Calculated properties

Within PBEsol, a single Pt adatom at a square-microfacet (A-type) step on the Ag(111) surface (remark: the same calculation in r2SCAN+rVV10 missed its lab check on metal adatoms; the adatom is metastable, as it's lower once it enters or rearranges the surface) is found to have an E_ad at the lower side of the step edge (isolated-atom reference, negative = stable) of -5.355 eV.